{"formula": "Ti4AsN3", "sg": "P63/mmc", "xc": "DFT-r2SCAN", "second-highest principal plasma energy divided by the highest": 0.96, "solar absorptance of a flat surface [%]": 34, "visible light transmittance of a film 10 nm thick [%]": 28, "plasmonic figure of merit −ε′/ε″ at 633 nm": 0.722, "power reflection coefficient at 633 nm [%]": 69, "variation of reflectance R with polarisation at 633 nm [points]": 5}